Simulation summary

Task: estimate the r²SCAN+rVV10 result for a surface O atom (bonded to 2 Al, and to W of the adsorbate; accepting an H bond from O; level with the adsorbate-free surface's top heavy atom) beside the adsorbed product of the step O-H* + W(NtBu)2(NMe2)2 → O-W(NtBu)2(NMe2)* + HNMe2 on hydroxylated (0001) surface of α-Al₂O₃ with a bridging OH density of 15.3 nm⁻² (surface concentration Γ = 0.73 nm⁻²) (remark: the product may have lower forms).
Answer: shortest O-Al bond distance 1.80 angstrom, O-Al bond length (max) 1.90 angstrom, O–W bond length to the adsorbate 2.00 angstrom and H···A hydrogen-bond length (accepted from O) 2.17 angstrom